Task: estimate the r²SCAN result for an O atom (bonded to 1 In and 3 Zn; to 1 Ga and 2 Zn without the defect; 2.38 Å from the defect) at interstitial H (charge -1; as a hydroxyl; nearest metals Zn at 2.4 Å, Zn at 2.5 Å, In at 2.7 Å, Zn at 2.8 Å and Zn at 3.3 Å) in amorphous indium gallium zinc oxide with an atomic ratio of In:Ga:Zn = 1:1:2 (remark: not checked against measurements; a learned potential made the glass; metals trap two of the electrons, and in HSE06 such forms are almost never as stable as charge +1; includes a lasting rearrangement of the glass; without the cell's charged background, about 0.2 eV higher per unit of positive charge; with the core hole its sign may differ).
Answer: ΔEB(O 1s, initial state) with respect to the pristine-film O average -0.04 eV and initial-state O 1s core-level binding energy shift relative to the same atom in the defect-free structure 0.07 eV